Simulation summary

| crystal | case | functional | isotropic ¹⁴N hyperfine coupling a [MHz] | axial ¹⁴N hyperfine coupling b (A∥ = a + 2b) [MHz] | quadrupole coupling eQVzz/h of ¹⁴N [MHz] | net spin on the atom (in its Voronoi cell) [electrons] |
|---|---|---|---|---|---|---|
| w-AlN | Li-Ti pair (Li_Al–Ti_Al), charge 0, spin 1/2, about Cs symmetry, nucleus: N with 3 Al at 1.89 Å and 1 Li at 2.34 Å, with the most spin | PBEsol on HSE06 geometries | 13.5 | 25.3 | 3.87 | 0.546 |